{"formula": "rutile germanium(IV) oxide", "case": "vanadium-for-germanium substitution, charge 0, spin 1/2, about D2h symmetry, nucleus: Ge with 6 O at 1.87 to 1.91 Å, 3.44 Å from the atom with the most spin, mean of 4 alike", "xc": "DD-PBE0 on HSE06 geometries", "remark": "the isotropic part lacks core polarization", "isotropic ⁷³Ge hyperfine constant [MHz]": -0.73, "anisotropic ⁷³Ge hyperfine coupling constant b (A∥ = a + 2b) [MHz]": -0.06}
{"formula": "cubic TaC (tantalum(IV) carbide)", "sg": "Fm-3m", "case": "freestanding 0.45-nm-thick (100)-oriented thin film, number of atomic layers N = 2", "xc": "PBEsol on rescaled r²SCAN geometries", "remark": "not checked against measurements", "energy ΔE above the bulk crystalline phase (T = 0 K) [eV per atom]": 0.614, "excess energy normalized by the nominal surface area at 0 K [J/m2]": 1.99}
{"formula": "lone H atom on unsupported graphene having a 21.8° tilt boundary of pentagon-heptagon defects", "xc": "rev-vdW-DF2 on r²SCAN+rVV10 geometries", "remark": "r2SCAN+rVV10 missed the one such barrier measured; bonds of the sheet break open; the atom probably desorbs more easily than it passes; partly strain, at r2SCAN+rVV10's lattice constant", "permeation barrier across the sheet relative to the landing site [eV]": 3.04}
{"formula": "cubic ordered InAs0.25P0.75", "sg": "P-43m", "case": "gold interstitial (Au_i), chemically ordered alloy", "xc": "HSE06", "nearest-neighbour distance d_NN of Au (neighbour: P), charge +1 [Å]": 2.47}
{"formula": "amorphous SiO2 with 4.1 OH/nm²", "case": "band of the Si-O stretch of OH bonded to Si (mixed with the bend of OH bonded to Si; the highest in wavenumber of 3 such; one mode per cell) at the reacting site after the step O-H* + HfCl4 → O-HfCl3* + HCl, simulation cell of 1.5 nm²", "xc": "r²SCAN+rVV10", "remark": "not checked against measurements; one small patch, and a learned potential made the glass; the product may have lower forms", "infrared intensity I_⊥ (per cell, field perpendicular to the surface plane) [km/mol]": 2.7}
{"formula": "BN", "sg": "F-43m", "case": "C on B's site next to Mg on B's site, charge -2, atom: C with 3 N at 1.41 to 1.53 Å and 1 B at 1.59 Å, part of the defect", "xc": "PBEsol ΔSCF on r²SCAN geometries", "remark": "such values missed their lab check", "ΔE_B(C 1s) relative to C_N (q = -1) [eV]": 4.39}
{"formula": "hexagonal NbSi2 (niobium disilicide)", "sg": "P6222", "case": "cadmium diffusing by the vacancy mechanism, Si-site substitutional–vacancy pair, vacancy also on the Si site", "xc": "PBEsol on r²SCAN geometries", "remark": "the same calculation in r2SCAN missed its lab check", "activation energy of diffusion at a fixed vacancy concentration [eV]": 0.74}
{"formula": "amorphous InGaZnO4 with 6.9 OH groups/nm²", "case": "N atom (bonded to 2 C and Ga) of intact adsorbed Ga(NMe2)3, at a coverage of 0.86/nm²", "xc": "r²SCAN ΔSCF on r²SCAN+rVV10 geometries", "remark": "not checked against measurements; one small patch, and a learned potential made the glass; the surface is metastable, as it has a lower form; a bond of the surface opens", "core-level N 1s binding-energy shift (relative to N bonded to 2 C and Ga in gaseous Ga(NMe2)3) [eV]": -0.79, "initial-state part of the N 1s shift (relative to N bonded to 2 C and Ga in gaseous Ga(NMe2)3) [eV]": 0.04, "final-state (screening) part of the N 1s shift (relative to N bonded to 2 C and Ga in gaseous Ga(NMe2)3) [eV]": -0.83}